First-principles data

At the PET-OMAD-S (machine-learned potential) level, a sheet of TlInI2 shows a mixing enthalpy ΔH$_{mix}$ with respect to InI and TlI in the same 2D structure of -1.456 meV/atom.

According to PBE, a sheet of Tl5InI6 has a mixing enthalpy ΔH$_{mix}$ with respect to InI and TlI in the same 2D structure of 0.432 meV/atom.